Computed values

* TlScOF2 [P4/mmm]: an optimally tuned hybrid (PBE-based) tuned share of exact exchange at short range 21.1 %, spread of the Wannier function that it's tuned on 1.37 Å²
* CaGeS2 [#11]: an optimally tuned hybrid (PBE-based) tuned share of exact exchange at short range 34.6 %, spread of the Wannier function that it's tuned on 2.08 Å²
* Cs2HfCl6 [#225]: an optimally tuned hybrid (PBE-based) tuned share of exact exchange at short range 44.3 %, spread of the Wannier function that it's tuned on 1.99 Å²
* AgSbS2 [#227]: an optimally tuned hybrid (PBE-based) tuned share of exact exchange at short range 17.3 %, spread of the Wannier function that it's tuned on 3.79 Å²